Calculated properties

Compound  System  Method  Mean Bader charge on Cr atoms [e]  Mean Bader charge on Hf atoms [e]  Mean Bader charge on O atoms [e]
chromium-doped HfO2, antipolar orthorhombic phase (Pbca), 12.5% of cation sites doped, 3.12% of oxygen sites vacant as compensation  fully relaxed, single Hf28Cr4O62 SQS  r2SCAN+rVV10  1.87  2.72  -1.35